Calculated properties

Calculations on RbFe2F6 (space group Imma, #74) with PBE yield a net magnetization of 0.00 μB/atom.
With r2SCAN+rVV10, we obtain for KBiHfS4 (space group Pmma, #51) a net magnetization of 0.00 μB/atom.
Calculations on CaAl2O4 (space group Fd-3m) with r2SCAN yield a net magnetization of 0.00 μB/atom.
With r2SCAN+rVV10, we obtain for CuS2 (space group C2, #5) a net magnetization of 0.00 μB/atom.
With PBE, we obtain for Hf4TaCuAu4 (space group P4/n) a net magnetization of 0.00 μB/atom.
Calculations on KNiAs (space group P4/nmm, #129) with r2SCAN yield a net magnetization of 0.00 μB/atom.
With PBE, we obtain for Sb3AsO6 (space group R-3m, #166) a net magnetization of 0.00 μB/atom.
With PBEsol, we obtain for Pa3Os2RhP3 (space group P3m1, #156) a net magnetization of 0.00 μB/atom.